First-principles data

[r²SCAN+rVV10] intermetallic Ru₂CoNi₃Al₆ in P3m1, neutral antisite Al on the Ni sublattice (site 1 of 3), 36-atom supercell: density of states within about 0.4 eV of the Fermi level = 0.373 states/eV per atom